Computed values

Calculations on the Sc2Ru3Al (100) surface [Cmmm] (film thickness 10.8 Å) with DFT-LDA yield a density of states within about 0.2 eV of the Fermi energy of 0.986 states/eV per atom. Calculations on La2Ir3PtSn4 [P-4m2] with DFT (r2SCAN) yield a unit-cell edge length a of 4.515 Å and a c of 10.86 Å. Calculations on RbAuO [I4/mmm] with DFT (r2SCAN) yield a bulk elastic modulus of 31 GPa. With hybrid DFT (HSE06), we obtain for the Pd3Ag (0001) surface [P63/mmc] (film thickness 6.9 Å) a calculated bandgap of 0.00 eV.